Calculated properties

Within r2SCAN+rVV10, AcAs in P6₃/mmc (remark: the crystal is unstable) is found to have a reaction energy for release of solid As of 3.16 eV per As atom.